Simulation summary

compound  symmetry  functional  result
orthorhombic CaTiSe2  Pmmn  DFT-r2SCAN  V/N 22.5 Å^3/atom
orthorhombic MgGaNOF6  Ima2  DFT-r2SCAN  magnetization M 0.00 μB per atom
monoclinic Ge2MoO7  P2_1/c  PET-MAD, harmonic, on a structure that the potential relaxed and DFT didn't  lowest Γ-point optical phonon frequency from a machine-learned potential (negative if imaginary) 10 1/cm; MLIP highest zone-center phonon frequency without the non-analytical correction 1002 1/cm; lowest cell-doubling zone-boundary phonon frequency (MLIP, imaginary modes shown as negative) 4 1/cm; frequency of the most unstable phonon mode with a machine-learned interatomic potential (negative, or 0 if all modes are stable) 0 1/cm; highest phonon wavenumber calculated with a machine-learning force field 1002 1/cm; average vibrational frequency calculated with a machine-learned force field 419 1/cm
tetragonal Sc2WNiOs4B2  P4/mbm  DFT-r2SCAN  V/N 13.2 Å^3/atom
monoclinic Ni3HfO5  Pc  r2SCAN+U  formation energy from the elements -2.09 eV per atom
W2Ga2Al2Si  C2/m  HSE06 with spin-orbit coupling  HSE06+SOC band gap 0.00 eV; E_inv (HSE06, negative for inverted bands) -0.25 eV
orthorhombic Li2HgSnTe4  Pmn2_1  r2SCAN+rVV10  formation energy from the elements -0.55 eV per atom
Lu2Bi3  P4/nmm  r2SCAN+rVV10  formation energy from the elements -0.64 eV per atom